TiN(111) covered by a complete O layer continuing the N sublattice, with H on one third of the O atoms, reaction O-H* + MoO2(acac)2 → O-MoO2(acac)* + Hacac (MoO2(acac)2 = bis(acetylacetonato)dioxomolybdenum), lateral cell area: 1.62 nm²; r2SCAN+rVV10 (remark: not checked against measurements; a structure isn't fully relaxed; other bonds change too); energy of the adsorbed products relative to the separated reactants: -1.28 eV; desorption energy of the gaseous by-product: 1.02 eV
monoclinic HfO2(001) after amination to coverages of 3.8 nm⁻² bridging NH2 and 3.8 nm⁻² bridging OH, reaction [C6H6N]* + HfCl4 → Cl* + [C6H6N]HfCl3 at a full inhibitor layer of aniline (bound by aniline + NH2* → C6H6N* + NH3; 3.8 per nm²), lateral cell area: 1.06 nm²; ωB97M-V//r2SCAN+rVV10 (remark: not checked against measurements; in the adsorbed product the ligand only bridges to the surface; the slab has a lower form); energy of the adsorbed products relative to the separated reactants: -0.86 eV
bare tungsten(110), reaction MoCl5 → MoCl4* + Cl* at a full inhibitor layer of phenylphosphonic acid (bound by PhPO3H2 → PC6H6O3* + ½ H2; 2.0 per nm²), lateral cell area: 1.48 nm²; r2SCAN+rVV10 (remark: not checked against measurements); energy of the adsorbed products relative to the separated reactants: -2.52 eV
bare ruthenium(0001), reaction C2H5S2* → C2H4 + HS* + S* at a full inhibitor layer of 1,2-ethanedithiol (bound by ethanedithiol → C2H5S2* + ½ H2; 3.2 per nm²), lateral cell area: 1.57 nm²; r2SCAN+rVV10 (remark: this method missed its lab check on layers' densities and losses; other bonds change too; the products may lie far above their lowest places); reaction energy with products adsorbed: -1.34 eV
a-SiO2 (4.1 OH/nm²), reaction C10H23OSi* + H* → C10H24OSi at a full inhibitor layer of (dimethylamino)dimethyl(octyl)silane (bound by SiMe2(nOct)(NMe2) + H* → SiC10H23* + C2H7N; 2.8 per nm²), lateral cell area: 1.45 nm²; HSE06-D3(BJ)//r2SCAN+rVV10 (remark: r2SCAN+rVV10 missed its lab check on layers' densities and losses; one patch of a glass that a learned potential made; the slab has a lower form); reaction energy with products adsorbed: 1.86 eV; ΔE_rxn to the separated products: 3.08 eV; desorption energy of the gaseous by-product: 1.22 eV
a-Al2O3 (7.2 OH/nm²), reaction C7H5O2* + H* → PhCOOH at a full inhibitor layer of benzoic acid (bound by PhCOOH + OH* → C7H5O2* + H2O; 4.5 per nm²), lateral cell area: 1.11 nm²; optB88-vdW//r2SCAN+rVV10 (remark: r2SCAN+rVV10 missed its lab check on layers' densities and losses; one patch of a glass that a learned potential made; the slab has a lower form); reaction energy with products adsorbed: 1.00 eV; ΔE_rxn to the separated products: 1.70 eV; desorption energy of the gaseous by-product: 0.69 eV
bare copper(110), reaction [C6H5N]H* + Hf(NMe2)4 → [C6H5N]Hf(NMe2)3* + HNMe2 (Hf(NMe2)4 = tetrakis(dimethylamido)hafnium) at a full inhibitor layer of aniline (bound by aniline → C6H6N* + ½ H2; 3.7 per nm²), lateral cell area: 1.08 nm²; optB88-vdW//r2SCAN+rVV10 (remark: not checked against measurements); energy of the adsorbed products relative to the separated reactants: 0.38 eV